Simulation summary

When a surface O atom (bonded to 3 Hf, and to Si of the adsorbate; 0.9 Å below the adsorbate-free surface's top heavy atom) beside intact adsorbed SiPh(OMe)3 on (-111)-oriented monoclinic HfO2 after surface hydroxylation (2.3 × 10¹⁴ terminal and 2.3 × 10¹⁴ bridging OH groups/cm²) (coverage 0.76 per nm²) is calculated with r²SCAN+rVV10, the shortest O–Hf bond is 2.15 Å, the maximum bond distance r_max(O–Hf) is 2.36 Å and the O–Si(ads) bond length is 1.92 Å.